Calculated properties

Task: estimate the r2SCAN+rVV10 result for NaMgAs(001) [P4/nmm] on top of SnO2(100) [P42/mnm].
Answer: W_sep 0.655 J m-2, smallest cross-interface atomic separation 2.27 Å and interface dipole (ID) -2.65 eV

Task: estimate the r2SCAN+rVV10 result for RbNdO2(10-14) [R-3m] on top of InGaP2(112) [P-4m2] [zincblende (110)].
Answer: W_sep 0.604 J m-2, smallest cross-interface atomic separation 2.08 Å and interface dipole (ID) -1.92 eV